Calculated properties

At the HSE06 on r²SCAN geometries level, interstitial copper at an extrinsic stacking fault (ESF) on the (111) plane of SiC (F4̄3m, No. 216) (charge state +1) (remark: not checked against measurements) shows a ΔE_seg (most stable site in or adjacent to the polar fault vs. the side where the guest is lower in energy, < 0 if bound) of 0.141 eV. At the HSE06+rVV10 on r²SCAN+rVV10 geometries level, Ti adatom on freestanding 1H-MoS₂ (monolayer, ε = 6% biaxial tension) with one S vacancy on each side, nearest to each other (remark: the same calculation in r2SCAN+rVV10 missed its lab check) shows an E_b at the lowest-energy site, relative to the free atom (positive = bound) of 6.30 eV and an energy relative to an adatom on the pristine sheet at its deepest site of -2.56 eV. At the HSE06 hybrid DFT level, a vacancy of Ga in β-Ga2O3 (C2/m) (charge -2, spin 1/2, on the Ga site with 4 O at a mean 1.84 Å, about Cs symmetry) (remark: the state is in doubt) shows a total spin population on the Ga atoms of -0.02 electrons and a total spin population on the O atoms of 1.02 electrons. According to r2SCAN meta-GGA, an In atom (bonded to 6 O; 2.73 Å from the defect) at interstitial H (charge -1; as a hydroxyl; nearest metals Zn at 2.4 Å, In at 2.6 Å, In at 2.7 Å, In at 2.7 Å and In at 2.8 Å) in amorphous InGaZnO_x (In/Ga/Zn molar ratio 5/1/3) (remark: not checked against measurements; a learned potential made the glass; it may ionize in a larger cell; metals trap two of the electrons, and in HSE06 such forms are almost never as stable as charge +1; without the cell's charged background, about 0.2 eV higher per unit of positive charge; with the core hole its sign may differ) has an initial-state In 1s binding energy relative to the average for indium in the defect-free film of 0.14 eV and an initial-state In 1s core-level shift (CLS) from the same atom's binding energy in the pristine structure of 0.23 eV. According to r²SCAN+rVV10, the reaction Si-N + H2O → Si-OH + H-N of one molecule with one Si-N bond in a-SiOCN containing 11 at.% H (Si₄₀O₄₀N₁₈C₁₀H₁₄ cell) (at one 1.76 Å bond picked as typical, with the attacked Si bonded to 2 O and 2 N, and the leaving N to 3 Si at angles of 119° and 124° to the bond, at the transition state) (remark: the glass is a bond-switching model) has a QTAIM charge of the attacked Si center of 3.18 e, an AIM charge on the departing nitrogen atom of -2.15 e, a Bader charge on the O atom of the molecule of -1.41 e and an atoms-in-molecules (AIM) net charge of the transferred hydrogen of 0.56 e. According to r²SCAN+rVV10 with PBEsol's Born charges and ε∞, rocksalt MgO with 2 Mg replaced by Be in a supercell of 16 formula units (one quasi-random cell, (111) film at -2% biaxial strain, space group P1, pseudocubic axes a ≤ b ≤ c, single domain at 0 K and fixed strain) (remark: not checked against measurements; r2SCAN+rVV10 misses the rise in permittivity seen in real (Be,Mg)O films) has a large-signal out-of-plane permittivity over ±1 MV/cm of 9.21, a change in out-of-plane polarization from 0 to 1 MV/cm of 0.73 μC cm⁻² and an energy stored per unit volume at a through-thickness field of 1 MV/cm of 0.36 J/cm³. At the DFT (PBEsol) level, MoSi2-type Ti₂Pd (I4/mmm, No. 139) (r2SCAN-relaxed structure) shows a v_F (Fermi-surface average) of 4.53 ×10⁵ m/s. At the B2GP-PLYP-D3(BJ)//ωB97X-D3(BJ) level, gaseous SnCl2(NEt2) (name: dichloro(diethylamido)tin) (remark: not checked against measurements) shows an IP_vert of 8.73 eV, an IP_ad (cation is a complex of weakly interacting fragments) of 5.96 eV, an EA_vert of 2.47 eV, an EA_adiab of 3.06 eV and a VDE of the anion of 3.66 eV. According to r²SCAN+rVV10, a c-HfO₂ (111) slab in vacuum (Fm-3m, 5 cation layers) (H₂O coverage of 2 per 44 Å² on each side) (remark: not checked against measurements; the film left that phase as it relaxed, and what it became depends on the search) has an effective coordination number (ECoN) of cation layer 1, counted from the surface (average of the two surfaces) of 5.9, an effective coordination number (ECoN) of cation layer 2, counted from the surface (average of the two surfaces) of 6.1 and an effective coordination number (ECoN) of cation layer 3, counted from the surface (average of the two surfaces) of 6.2. According to HSE06 hybrid DFT, nitrogen substituting for oxygen in amorphous indium gallium zinc oxide (In:Ga:Zn = 2:3:1) (in place of an O atom that was bonded to two Ga (1.95, 2.12 Å) and two In (2.13, 2.30 Å)) (remark: a learned potential made the glass; not checked against measurements, and a related check on crystals missed; one site in one model) has a (-/+) level relative to the valence band maximum of 1.52 eV. According to scalar-relativistic ωB97M-V, a single gas-phase pair of neutral Si and As atoms (lowest-energy state found, classical scattering from the repulsive branch, as a function of c.m. collision energy) (remark: not checked against measurements) has a σ_m at 100 eV of 3.30 Å², a σ_m at 300 eV of 1.90 Å², a σ_m at 1000 eV of 0.966 Å² and a σ_m at 3000 eV of 0.447 Å². At the transition-state theory on r²SCAN+rVV10 level, H2 adsorbed on amorphous Al₂O₃ with 7.2 OH sites per square nanometer on which Ru(dmbd)(CO)₃ has released CO to leave adsorbed Ru(dmbd)(CO)₂ (1.11 nm² slab cell, gas phase at 10 Pa) (remark: not checked against measurements; one patch of a glass that a learned potential made; the slab has a lower form) shows a common logarithm of the fraction of sites occupied by the intact molecule at equilibrium at 250 °C, disregarding reactions of -7.2. At the r²SCAN+rVV10 on rescaled rev-vdW-DF2 geometries level, substitutional O on the Ni site 4.4 Å below the Ni-terminated δ-Ni₂Si(100) surface (b < a < c setting, O relaxes off-site) (remark: the same calculation in rev-vdW-DF2 missed its lab check on pure metals; the clean slab may be magnetic) shows a substitutional defect formation energy E_f (μ_O from gas-phase H₂O minus H₂, μ_Ni from the ferromagnetic elemental solid) of 2.61 eV. According to transition-state theory on ωB97M-V//r²SCAN+rVV10, butanethiol adsorbed on SiO₂(101) (α-cristobalite, OCH₃ coverage 4.9 nm⁻²) (1.63 nm² periodic slab model) (remark: not checked against measurements) has a log10 k_des (k_des in s⁻¹) for desorption of the intact molecule at 150 °C of 11.9 and a log10 k_des (k_des in s⁻¹) for desorption of the intact molecule at 250 °C of 12.9. At the r2SCAN meta-GGA level, an In atom (bonded to 5 O and 1 H; to 6 O without the defect; 2.40 Å from the defect) at interstitial H (charge -1; as H on metal; nearest metals Zn at 1.6 Å, In at 1.9 Å, In at 2.4 Å, In at 3.1 Å and In at 3.2 Å) in amorphous In-Ga-Zn oxide (In:Ga:Zn = 4:2:3) (remark: not checked against measurements; a learned potential made the glass; usually not the lowest form at this charge; includes a lasting rearrangement of the glass; without the cell's charged background, about 0.2 eV higher per unit of positive charge; with the core hole its sign may differ) shows an initial-state In 1s binding energy relative to the average for indium in the defect-free film of 0.11 eV and an initial-state In 1s core-level shift (CLS) from the same atom's binding energy in the pristine structure of 0.33 eV. At the rev-vdW-DF2//r²SCAN+rVV10 level, HF/a-InGaZnO₄, clean amorphous surface (coverage 0.86 per nm², reacted: split into F (on In and Zn) and H (on O), 1 F-H bond opened) (remark: not checked against measurements; one small patch, and a learned potential made the glass; other products may be lower) shows an energy change on reactive adsorption of the gas-phase molecule (negative if exothermic) of -1.49 eV. According to HSE06 hybrid DFT, the N-for-O substitution in amorphous In-Ga oxide with 3 In to every 1 Ga (O site with bonds to Ga (1.81, 1.99 Å) and In (2.10 Å) before defect formation, ε_F at the CBM, μ = ½E(N₂) and ½E(O₂)) (remark: a learned potential made the glass; not checked against measurements, and a related check on crystals missed; one site in one model; includes a lasting rearrangement of the glass) has a defect formation energy, q = -1 of 3.96 eV. According to detailed balance with unit sticking on r²SCAN+rVV10//rev-vdW-DF2, Al(CH₃)₂Br adsorbed on the Al-terminated Al₃Ti(110) surface (remark: the same calculation in rev-vdW-DF2 missed its lab check on binding energies; an adsorbate has partly split; some starts fell apart, so it may be short-lived) has a log10 of the desorption rate constant in s⁻¹ at 200 °C of 5.0, a log10 of the desorption rate constant in s⁻¹ at 300 °C of 7.1 and a log10 of the desorption rate constant in s⁻¹ at 400 °C of 8.6. At the PBEsol ΔSCF on r²SCAN+rVV10 geometries level, a surface W atom (bonded to 10 W, and to 2 C of the adsorbate; 0.1 Å below the adsorbate-free surface's top heavy atom) beside intact adsorbed Mo(CO)6 on clean W(110) surface (areal coverage of 0.88 per square nanometer) (remark: its lab check passed, but had no case like this; at best metastable, as a reacted form is lower) shows a W 4f7/2 BE (vs. E_F, one-point calibration to experiment) of 30.98 eV and a W 4f7/2 binding energy shift relative to the substrate peak of -0.41 eV. At the DFT (PBEsol) level, a supported Sn_2 cluster on a graphene sheet (lowest-energy structure found, unreacted with the surface) (remark: the same calculation in r2SCAN+rVV10 missed its lab check) shows a −E_form per atom of the adsorbed cluster, relative to isolated adatoms (positive = stable) of 1.04 eV and a reaction energy for cluster(N) → cluster(N−1) + isolated adatom, all adsorbed of 2.09 eV. According to LC-ωPBE-D3(BJ)/SMD//B3LYP-D4, the aqueous cleavage of the Si-N bond of SiF3-NH2 (a cluster model of silicon nitride) by OH⁻ (3 further explicit waters, etchant at 1 mol/L, associative path) (remark: this method missed its lab check) has a Gibbs free energy of the fourth intermediate (adduct) relative to the separated reactants at 25 °C of -66.2 kJ mol⁻¹, a relative free energy ΔG of the Si–N bond-breaking transition state TS5 at 25 °C (separated reactants taken as zero) of -42.7 kJ mol⁻¹ and a G_rel of the product complex (25 °C, reference: infinitely separated reactants) of -101.7 kJ mol⁻¹. At the r²SCAN+rVV10 level, Ru adatom on freestanding h-BN (monolayer) with a four-atom pore, made by removing one N and its three neighbours, with all 6 rim atoms replaced by O (as adsorbed, periodic sheet model with 68 atoms) shows an energy of the highest occupied state referenced to the atom-side vacuum level of -3.99 eV and a LUMO energy referenced to vacuum at the atom-bearing face of -2.70 eV. According to ωB97M-V//ωB97X-D3(BJ), the gas-phase reaction MoH2Cp2 + cyclo[OSiH2OSiH2OSiH2OSiH2] → MoH(OSiH2OSiH2OSiH2OSiH3)Cp2 (second reactant: a molecular model of a siloxane ring of four Si; surface modeled: silica) (remark: not checked against measurements) has a H(products) − H(reactants) at 298 K of 89.6 kJ mol⁻¹, a reaction Gibbs free energy (T = 100 °C, p = 1 bar) of 156.5 kJ mol⁻¹, a reaction Gibbs free energy (T = 200 °C, p = 1 bar) of 174.9 kJ mol⁻¹, a reaction Gibbs free energy (T = 300 °C, p = 1 bar) of 193.2 kJ mol⁻¹ and a reaction Gibbs free energy (T = 400 °C, p = 1 bar) of 211.4 kJ mol⁻¹. According to r²SCAN+rVV10//rev-vdW-DF2, Ni(111) with adsorbed CHC (remark: the same calculation in rev-vdW-DF2 missed its lab check) has a formation energy ΔE_f with respect to gaseous CH₄ and H₂ of 2.81 eV.